| compound | symmetry | theory | result |
|---|---|---|---|
| GaAl5N6 | P31m, no. 157 | PBEsol | stiffness matrix element C13 103.7 GPa; stiffness matrix element C33 368.7 GPa; stiffness matrix element C44 106.4 GPa; Poisson's ratio (Hill) 0.255; empirically estimated Vickers hardness 17.74 GPa |
| GaAlAsSb | P3m1, no. 156 | LDA | stiffness matrix element C13 30.86 GPa; stiffness matrix element C33 136.9 GPa; stiffness matrix element C44 28.17 GPa; Poisson's ratio (Hill) 0.268; empirically estimated Vickers hardness 5.423 GPa; longitudinal wave speed cL in a polycrystal 4.821 km/s |
| MgBi2O6 | P4_2/mnm, no. 136 | r2SCAN | stiffness matrix element C13 102.4 GPa; stiffness matrix element C33 294.2 GPa; stiffness matrix element C44 69.64 GPa |
| YScInN3 | I4mm | PBE | stiffness matrix element C13 117.1 GPa; stiffness matrix element C33 245.9 GPa; stiffness matrix element C44 112.9 GPa |
| SrSi2 (strontium disilicide) | P-3m1, no. 164 | PBEsol | stiffness matrix element C13 34.01 GPa; stiffness matrix element C33 68.88 GPa; stiffness matrix element C44 46.58 GPa; Poisson's ratio (Hill) 0.253; longitudinal wave speed cL in a polycrystal 5.518 km/s; transverse acoustic velocity vT in polycrystalline form 3.173 km/s |
| LuTiN2 | P4/mmm, no. 123 | PBEsol | stiffness matrix element C13 96.69 GPa; stiffness matrix element C33 526.3 GPa; stiffness matrix element C44 165.7 GPa; Poisson's ratio (Hill) 0.199; longitudinal wave speed cL in a polycrystal 7.116 km/s; transverse acoustic velocity vT in polycrystalline form 4.362 km/s |
| TaNbRu2 | P4/mmm, no. 123 | PBEsol | stiffness matrix element C13 195.7 GPa; stiffness matrix element C33 350.9 GPa; stiffness matrix element C44 79.20 GPa; Poisson's ratio (Hill) 0.345; longitudinal wave speed cL in a polycrystal 5.412 km/s; transverse acoustic velocity vT in polycrystalline form 2.635 km/s |
| ZnGeBr6 | R3, no. 146 | PBEsol+D3 | stiffness matrix element C13 7.47 GPa; stiffness matrix element C33 32.56 GPa; stiffness matrix element C44 8.09 GPa; Poisson's ratio (Hill) 0.259 |
| MgCd4Te5 | I-4m2, no. 119 | PBEsol | stiffness matrix element C13 34.83 GPa; stiffness matrix element C33 50.28 GPa; stiffness matrix element C44 18.54 GPa |
| Cs2Na2PBr | P4mm, no. 99 | PBE | stiffness matrix element C13 8.17 GPa; stiffness matrix element C33 16.20 GPa; stiffness matrix element C44 4.30 GPa; Poisson's ratio (Hill) 0.276 |
| Cd4ZnS3Se2 | R3m, no. 160 | WC | stiffness matrix element C13 50.17 GPa; stiffness matrix element C33 108.8 GPa; stiffness matrix element C44 14.10 GPa; Poisson's ratio (Hill) 0.384 |
| Al2AsSb | R3m | PBE | stiffness matrix element C13 28.69 GPa; stiffness matrix element C33 115.0 GPa; stiffness matrix element C44 29.36 GPa |